Simulation summary

## RbEuBi in No. 129
r2SCAN+rVV10 results
electron density of states mass: 0.19 m_e
effective density of conduction states at 300 K: 2.1e+18 per cm³
distance to the next conduction band of its spin: 0.00 eV
distance to the conduction bottom of the other spin: 0.08 eV
hole mass: 47 m_e
hole density of states mass: 39 m_e

## SrNb<sub>2</sub>O<sub>3</sub>(PO<sub>4</sub>)<sub>2</sub> in No. 166
r2SCAN meta-GGA results
nearest neighbours (P–O): 1.50 Å
nearest neighbours (Nb–O): 1.88 Å
nearest neighbours (Sr–O): 2.73 Å